1. Zr3SnO8 (I-42m): r²SCAN density ρ 6.32 g cm⁻³, decomposition energy ΔEd (compound minus competing phases) 54 meV/atom, cohesive energy Ec 6.79 eV atom⁻¹
2. LiLaSe2 (R-3m): r²SCAN density ρ 4.83 g cm⁻³, decomposition energy ΔEd (compound minus competing phases) 31 meV/atom, cohesive energy Ec 4.62 eV atom⁻¹